DFT results

We ran SevenNet-0 (machine-learned potential) on tetragonal Sr2MgWO6 ((001) biaxial strain, ε = -1.2%) and found that its volume is 13 A^3/atom.